- indium gallium oxide (amorphous, 1 In per 5 Ga), Ga atom (bonded to 5 O at 1.88 to 2.05 Å), quenched structure 4, no defects: DFT (r2SCAN) (remark: such values missed their lab check; a learned potential made the glass) ⁷¹Ga quadrupole coupling C_Q (eQV_zz/h) -18.2 MHz, quadrupolar asymmetry parameter ηQ 0.18
- H_i near the SiO2/Si0.75Ge0.25(001) interface, Si0.75Ge0.25 strained to Si, site in a-SiO2 at 0.9 Å from interface no. 2, bound to 1 O in the +1 state and to 1 Si in the -1 state: hybrid DFT (HSE06) (remark: one site in one model; its rebonding leaves an atom further out short of a bond; a lower state of another sort isn't counted; this method missed its lab check) U_eff (q = 0) 0.03 eV
- (0001)-oriented α-Al2O3 with a hydroxylated surface (15.3 bridging OH sites/nm²), band of the O-H stretch of hydrogen-bonded OH bonded to two Al (the lower in wavenumber of 2 such; one mode per cell) at the reacting site after the step O-H* + SiPh(OMe)3 → O-SiPh(OMe)2* + MeOH, 1.4 nm² per periodic cell: rev-vdW-DF2 (remark: such values missed their lab check in r2SCAN+rVV10; the product may have lower forms) ν̃_harm 3450 cm⁻¹
- aqueous cleavage of the Ge-Ge bond of GeH3-GeH3 (a cluster model of germanium) by NH2O⁻, adduct-free direct pathway, 1 M etchant, 3 added explicit waters: ωB97M-V/C-PCM//B3LYP-D4 (remark: this method missed its lab check; the change with temperature is unreliable; ωB97M-V's barriers for Ge and SiGe are far above those from measured etch rates) base-10 logarithm of the per-bond Eyring rate in s⁻¹ at 80 °C and an etchant concentration of 1 mol L⁻¹ -3.1
- amorphous In-Ga-Zn-O (In:Ga:Zn = 3:1:1), H atom (neighbours Zn at 1.63 Å (which has 3 O), In at 1.87 Å (5 O), In at 2.29 Å (5 O); nearest O at 2.44 and 2.55 Å) at interstitial H (charge -1; as H on metal; nearest metals Zn at 1.6 Å, In at 1.9 Å, In at 2.3 Å, Zn at 3.0 Å and Zn at 3.5 Å): DFT (r2SCAN) (remark: such values missed their lab check, which had only other elements; a learned potential made the glass; usually not the lowest form at this charge) ²H QCC (C_Q) 0.066 MHz, quadrupolar asymmetry parameter ηQ 0.54
- silicon (100) surface in the 2×1 reconstruction with one hydrogen atom bonded to each dimer atom, N atom (in NO; bonded to O, and to 2 Si of the surface) of reacted NO (inserted into a surface Si-Si bond), surface coverage 0.85 nm⁻²: r²SCAN ΔSCF on r²SCAN+rVV10 geometries (remark: not checked against measurements; other products may be lower) N 1s XPS shift due to initial-state effects, relative to N with 3 bonded H neighbors in NH3 vapor 2.68 eV
- amorphous InGaZnO4 surface model (OH coverage = 6.9 nm⁻²), band of the antisymmetric Sn-C stretch of CH3 bonded to Sn (one mode per cell) at the reacting site after the step O-SnMe3* + H2O → O-SnMe2(OH)* + CH4 (earlier: SnMe4 binds at O-H and loses Me as CH4), 1.2 nm² per periodic cell: rev-vdW-DF2 (remark: one small patch, and a learned potential made the glass; the product may have lower forms) average length of the stretching bonds 2.141 Å
- 4H-SiC (P63mc), As on Si's site next to P on Si's site, 4H polytype, charge 0, on the Si site with 4 C at 1.88 to 1.89 Å and the Si site with 4 C at 1.89 to 1.90 Å, atom: C with 1 P at 1.67 Å and 2 Si at 1.83 Å, 1.7 Å from the defect: DFT (r2SCAN) net Bader charge on C in the ground state -2.38 e, change in C Bader charge relative to the perfect crystal 0.35 e
- reaction Ru(chd)(CO)3* → Ru(chd)(CO)2* + CO* on Al-terminated RuAl(100) precovered with 4.3 C2H5 per nm², 1.61 nm² cell, chd: 1,3-cyclohexadiene: harmonic transition-state theory on RPBE//rev-vdW-DF2 (remark: the saddle has no imaginary mode on a rigid slab; DFT didn't follow the whole path; may be too fast, as any rise to the separated fragments isn't counted; the reactant is unbound in this method, so this means little) 200 °C forward rate constant, log10(k/s⁻¹) -26.3, 300 °C forward rate constant, log10(k/s⁻¹) -20.1, 400 °C forward rate constant, log10(k/s⁻¹) -15.7
- protonolysis reaction Al(CH3)2Cl + CH3C(O)OH → Al(CH3C(O)O)(CH3)Cl + CH4 in the gas phase: transition-state theory with Eckart tunneling on PBE0-D3(BJ)//ωB97X-D3(BJ) (remark: the same calculation in ωB97M-V missed its lab check on rates; in ωB97M-V at 300 °C it's limited by collisions, so only an upper bound; overstated, as the saddle lies below the reactants) base-10 logarithm of the limiting high-pressure rate constant k∞ in cm³ molecule⁻¹ s⁻¹ at 100 °C -9.4, base-10 logarithm of the limiting high-pressure rate constant k∞ in cm³ molecule⁻¹ s⁻¹ at 200 °C -9.4, base-10 logarithm of the limiting high-pressure rate constant k∞ in cm³ molecule⁻¹ s⁻¹ at 300 °C -9.4, base-10 logarithm of the limiting high-pressure rate constant k∞ in cm³ molecule⁻¹ s⁻¹ at 400 °C -9.4
- homogeneous gas reaction SiBr4 + GeH2 → GeH2BrSiBr3 (bond insertion): ωB97M-V//ωB97X-D3(BJ) (remark: this method missed its lab check on activation energies) enthalpy of activation at 298 K (singlet pathway, from separated reactants) 0.3 kJ/mol
- indium phosphide, P_In-Sn_In pair, charge +1, atom: In with 4 P at 2.54 to 2.62 Å, 4.1 Å from the defect: DFT (r2SCAN) net Bader charge on In in the ground state 0.83 e, change in In Bader charge relative to the perfect crystal 0.01 e
- platinum dialuminide (No. 225), vanadium diffusion by exchange with a vacancy, on the Al sublattice, in a pair with one Al vacancy: DFT (r2SCAN) (remark: not checked against measurements; activation energies built on it missed their lab check) barrier to long-range 3D migration 1.12 eV, highest saddle-point energy for solute jumps, relative to the most stable solute–vacancy pair 0.95 eV
- the reaction Ti(N(CH3)2)2Cl2* → Ti(N(CH3)2)Cl2* + N(CH3)2* on Al-terminated Al3Ti(110) precovered with 17.1 Al per nm², 1.4 nm² cell: RPBE//rev-vdW-DF2 (remark: no saddle was found on the path) maximum energy along the proposed reaction path, relative to the gas-phase reactant 1.07 eV, ΔE_max of the proposed path (covered − clean surface, gas-phase reference) 0.71 eV
- monoclinic zirconia, Cl_O-F_O pair, charge +1, spin 1/2, on the O site with 3 Zr at a mean 2.09 Å and the O site with 3 Zr at a mean 2.09 Å, about C1 symmetry, nucleus: O with 4 Zr at 2.11 to 2.29 Å, 2.11 Å from the atom with the most spin: DD-PBE0 on HSE06 geometries a_iso(¹⁷O) 1.35 MHz, anisotropic ¹⁷O hyperfine coupling constant b (A∥ = a + 2b) -7.72 MHz, ¹⁷O quadrupolar coupling constant CQ -0.55 MHz, spin density integrated over the atom's Voronoi cell 0.077 electrons
- clean Ta-terminated θ-TaN(0001), ordered monolayer of the phosphonic acid C6H7O3P (R-PO(OH)2 → RPO3H* + ½ H2, R = phenyl): optB88-vdW on rev-vdW-DF2 geometries (remark: this kind of calculation missed its lab check; at one density or more, a packing with broken molecules is lower, so the layer may not last; at one density or more, not every molecule is bonded to the surface; at one density or more, a ring has leant over, and binds through its carbons; at one density or more, a proton has passed between the heads, so the equation gives their average form; at one density or more, a packing that reacted further is lower, so the layer may not last) packing density with the lowest energy per molecule among 3.36, 3.84 and 4.48 3.84 molecules/nm²
- Si adatom on Ni/Si-terminated δ-Ni2Si(001), bulk-terminated, minimum-surface-energy termination: RPBE (remark: the same calculation in r2SCAN missed its lab check on pure metals' adatoms; its lowest form is Ni vacancy plus Si adatom plus Ni adatom; this ideal face wouldn't be stable in equilibrium) energy difference ΔE (saddle point minus unreconstructed defect) for the path across [010] 0.65 eV
- amorphous In-Ga-Zn-O (In:Ga:Zn = 1:3:6), O atom (neighbours Ga at 1.92 Å (which has 4 O), Ga at 2.00 Å (4 O), Zn at 2.06 Å (4 O), Zn at 2.26 Å (4 O); 2.39 Å from the defect) at an O vacancy (charge +2; the missing O was bonded to 1 Ga and 3 Zn; nearest metals Ga at 2.0 Å, Zn at 2.1 Å, Zn at 2.7 Å, Zn at 2.8 Å and Ga at 3.4 Å), broadening width 1 eV, energies corrected to reproduce the experimental peak in ZnO: r²SCAN with half a core hole (remark: such values missed their lab check; a learned potential made the glass) photon energy at which the O K-edge absorption cross section first reaches 0.25 Mb 532.44 eV, O K-edge absorption centroid position in the 528–548 eV window 538.56 eV, energy position of peak 1 of 3 in the O K-edge X-ray absorption near-edge structure 535.3 eV, E_peak (O K-edge XAS, 2nd of 3 peaks) 545.1 eV, E_peak (O K-edge absorption, peak 3 of 3) 547.0 eV
- reaction ZrCp2* → Zr(Cp)* + (Cp)* on Al-terminated D023-ZrAl3(110): RPBE//rev-vdW-DF2 (remark: the saddle is mainly another motion than the bond's breaking) activation energy from the adsorbed reactant 0.04 eV
- gallium zinc oxide (amorphous, 2 Ga per 1 Zn), H that isn't a hydroxyl's at an O vacancy holding one H (charge 0; with one electron trapped on metals): LAK on r²SCAN geometries (remark: not checked against measurements; a learned potential made the glass; such forms are almost never the stable ones; some sites may ionize in a larger cell; some sites aren't minima in HSE06) ¹H Fermi-contact hyperfine coupling, mean of the 14 sites with 1 bonded Ga and 1 bonded Zn 52 MHz
- the reaction Al(N(CH3)2)(dmap)* → Al(N(CH3)2)* + dmap* on Al/Cu-terminated η2-CuAl(001) (axes b < c < a), dmap: 1-dimethylamino-2-propoxide: harmonic transition-state theory on r²SCAN+rVV10//rev-vdW-DF2 (remark: the same calculation in rev-vdW-DF2 missed its lab check on barriers) 200 °C forward rate constant, log10(k/s⁻¹) -8.2, 300 °C forward rate constant, log10(k/s⁻¹) -4.3, 400 °C forward rate constant, log10(k/s⁻¹) -1.5, log10 kb (s⁻¹ per site, unit coverages) at 300 °C -0.1
- amorphous In-Ga-Zn-O (In:Ga:Zn = 2:1:3), O atom (of a hydroxyl; neighbours Zn at 1.93 Å (which has 5 O), In at 2.10 Å (6 O); H at 0.973 Å; 0.97 Å from the defect) at interstitial H (charge +1; as a hydroxyl; nearest metals Zn at 2.6 Å, Ga at 2.8 Å, In at 2.8 Å, In at 2.8 Å and Ga at 2.9 Å): LAK ΔSCF on r²SCAN geometries (remark: a learned potential made the glass; includes a lasting rearrangement of the glass; without the cell's charged background, about 0.2 eV higher per unit of positive charge) O 1s chemical shift in binding energy, referenced to the average of all O sites in the defect-free film 0.66 eV
- hydroxylated monoclinic HfO2 (001) facet with 7.6 μ-OH groups per nm², surface O atom (bonded to 2 Hf, and to Si of the adsorbate; 0.1 Å below the adsorbate-free surface's top heavy atom) beside intact adsorbed SiCl4, surface coverage 0.95 nm⁻²: r²SCAN ΔSCF on r²SCAN+rVV10 geometries (remark: its lab check passed, but had no case like this) O 1s core-level binding energy (CLBE, from the surface's pre-adsorption vacuum level, aligned to one measured peak) 536.53 eV, O 1s chemical shift referenced to the substrate's own O 1s line 1.23 eV, initial-state contribution to the O 1s core-level shift relative to the substrate peak 0.71 eV, final-state component of the O 1s CLS (referenced to the substrate line) 0.52 eV
- adsorbate-free Cu (100) facet, Xe atom (bonded to Cu of the surface) of reacted XeF2 (split into Xe (on Cu) and 2 × F (on Cu)), surface coverage 0.99 nm⁻²: PBEsol ΔSCF on r²SCAN+rVV10 geometries (remark: its lab check passed, but had no case like this; other products may be lower) binding energy of the Xe 3d5/2 photoemission line (zero at the Fermi level, calibrated using one measured line) 670.03 eV